DFT results

Crystal  Space group  System  Method  Result
NbW₂MoSe₈  Pmm2  S_Se (next to 2 Mo and 1 W), substitution level 1/16  PBE+D3(BJ)  energy of substitution -0.47 eV
Mg₂PtAg  P4/mmm  -  MACE-MPA-0 (machine-learned potential)  volume per atom 17.2 Å³/atom